DFT results

HSE06 (relaxed in HSE06) + transition-state theory with r2SCAN prefactors run on interstitial H in amorphous Ga-Zn oxide (Ga:Zn = 1:2), 156-atom sample no. 3 (remark: a learned potential made the glass; the activation energy is too high, to judge by measurements) finished: log10 of the defect diffusion coefficient in cm²/s for charge state +1 at 100 °C = -18.1
HISS + transition-state theory with r2SCAN prefactors run on H at an interstitial site in amorphous In-Ge oxide (In:Ge = 5:1 at. ratio), structure 4, 155 atoms per cell (remark: a learned potential made the glass; the activation energy is too high, to judge by measurements on In-Ga-Zn oxides) finished: log10 of the defect diffusion coefficient in cm²/s for charge state +1 at 100 °C = -16.7, log10 of the defect diffusion coefficient in cm²/s for charge state +1 at 200 °C = -13.5, log10 of the defect diffusion coefficient in cm²/s for charge state +1 at 300 °C = -11.4, log10 of the defect diffusion coefficient in cm²/s for charge state +1 at 400 °C = -10.0
HSE06 (relaxed in HSE06) + transition-state theory with r2SCAN prefactors run on H_i in a-In-Ga-Zn-O (In:Ga:Zn = 1:3:6), average over samples (remark: a learned potential made the glass; the activation energy is too high, to judge by measurements) finished: log10 of the defect diffusion coefficient in cm²/s for charge state +1 at 100 °C = -16.3
r2SCAN + transition-state theory run on H_i in a-In-Ga-Zn-O (In:Ga:Zn = 1:2:1), structure 6, 171 atoms per cell (remark: a learned potential made the glass; the activation energy is too high, to judge by measurements) finished: lg(D / cm² s⁻¹) at 200 °C, Fermi level at EC, with trapping at charge -1 = -11.3
HISS + transition-state theory with r2SCAN prefactors run on interstitial hydrogen in low-density amorphous InGaZnO4 (5.24 g/cm³), structure 1, 168 atoms per cell (remark: a learned potential made the glass; the activation energy is too high, to judge by measurements) finished: log10 of the defect diffusion coefficient in cm²/s for charge state +1 at 100 °C = -16.7, log10 of the defect diffusion coefficient in cm²/s for charge state +1 at 200 °C = -13.3
HSE06 (relaxed in HSE06) + transition-state theory with r2SCAN prefactors run on O-site vacancy in 1:5 Ga:Zn amorphous oxide (cation atomic ratio), structure 6, 150 atoms per cell (remark: a learned potential made the glass; not checked against measurements; corrected for the glass's own relaxation) finished: log10 of the defect diffusion coefficient in cm²/s for charge state +2 at 100 °C = -21.8, log10 of the defect diffusion coefficient in cm²/s for charge state +2 at 200 °C = -17.0, log10 of the defect diffusion coefficient in cm²/s for charge state +2 at 300 °C = -13.9, log10 of the defect diffusion coefficient in cm²/s for charge state +2 at 400 °C = -11.7